Calculations on CaScCu2Sn2 (space group P-3m1) with HSE06 yield a c33 of 67.39 GPa, a c44 of 30.69 GPa, a ν_H of 0.244, a polycrystalline longitudinal sound velocity of 4.380 km s⁻¹, a speed of sound (shear waves, polycrystal) of 2.548 km s⁻¹ and a Debye temperature derived from elastic moduli of 302.9 K.

Calculations on ZnHg2SeTe2 (space group #44) (-1.2% uniaxial strain along [100]) with CAM-B3LYP yield an average volume per atom of 31.0 Å³ per atom.

Calculations on LiN3 (lithium azide) (space group #166) with PBEsol yield a minimum optical phonon frequency ω_min at the Γ point (imaginary modes negative) of 110.9 cm^-1, an average ε_∞ of 2.817, a static refractive index n(0) averaged over directions of 1.678 and a double refraction (n_e − n_o) of 0.563.

Calculations on AlAsO4 (aluminum arsenate) (space group #216) with PBEsol yield a minimum optical phonon frequency ω_min at the Γ point (imaginary modes negative) of -114.8 cm^-1, an average ε_∞ of 2.130, a static refractive index n(0) averaged over directions of 1.459 and a double refraction (n_e − n_o) of 0.000. Experiment gives AlAsO4 (trigonal, P3121) a refractive index of 1.596 (at 589.6 nm).